DFT results

the β-AlInₓGa₁₋ₓO₃ (x = 0.5)/β-(AlₓGa₁₋ₓ)₂O₃ (x = 0.375) heterojunction grown on β-Ga₂O₃(001) was studied in a dielectric-dependent hybrid + spin-orbit coupling, where its conduction band offset (β-Al₀.₇₅Ga₁.₂₅O₃ relative to β-AlIn₀.₅Ga₀.₅O₃) equals 0.455 eV, its calculated energy gap of β-AlIn₀.₅Ga₀.₅O₃ equals 5.14 eV and its calculated energy gap of β-Al₀.₇₅Ga₁.₂₅O₃ equals 5.71 eV.
InAs/In0.25Al0.1875Ga0.5625As on In0.625Al0.375As(001) was studied in HSE06 + spin-orbit coupling, where its conduction band offset (In₀.₂₅Al₀.₁₈₇₅Ga₀.₅₆₂₅As relative to InAs) equals 0.414 eV, its valence band offset (InAs relative to In₀.₂₅Al₀.₁₈₇₅Ga₀.₅₆₂₅As) equals 0.0829 eV, its calculated energy gap of InAs equals 0.319 eV and its calculated energy gap of In₀.₂₅Al₀.₁₈₇₅Ga₀.₅₆₂₅As equals 0.816 eV.
In experiments on the interface of ZnTe with CdSe, the conduction band offset is 1.35 eV (ZnTe's edge is the higher, film) and the valence band offset is 0.7 eV (ZnTe's edge is the higher, derived from conduction offset and gaps). Within HSE06 + spin-orbit coupling, the CdSe/ZnTe heterojunction grown on CdSe₀.₇₅Te₀.₂₅(110) is found to have a conduction band offset (ZnTe relative to CdSe) of 1.22 eV, a valence band offset (CdSe relative to ZnTe) of -0.765 eV, a calculated energy gap of CdSe of 1.27 eV and a calculated energy gap of ZnTe of 1.73 eV.
the Hg₀.₄₃₇₅Mg₀.₅₆₂₅S₀.₃₇₅Se₀.₆₂₅/Hg₀.₃₇₅Cd₀.₆₂₅S₀.₈₇₅Te₀.₁₂₅ heterojunction grown on MgSe₀.₈₇₅Te₀.₁₂₅(001) was studied in HSE06 + spin-orbit coupling, where its conduction band offset (Hg₀.₃₇₅Cd₀.₆₂₅S₀.₈₇₅Te₀.₁₂₅ relative to Hg₀.₄₃₇₅Mg₀.₅₆₂₅S₀.₃₇₅Se₀.₆₂₅) equals -0.426 eV, its valence band offset (Hg₀.₄₃₇₅Mg₀.₅₆₂₅S₀.₃₇₅Se₀.₆₂₅ relative to Hg₀.₃₇₅Cd₀.₆₂₅S₀.₈₇₅Te₀.₁₂₅) equals -0.368 eV, its calculated energy gap of Hg₀.₄₃₇₅Mg₀.₅₆₂₅S₀.₃₇₅Se₀.₆₂₅ equals 1.71 eV and its calculated energy gap of Hg₀.₃₇₅Cd₀.₆₂₅S₀.₈₇₅Te₀.₁₂₅ equals 0.914 eV.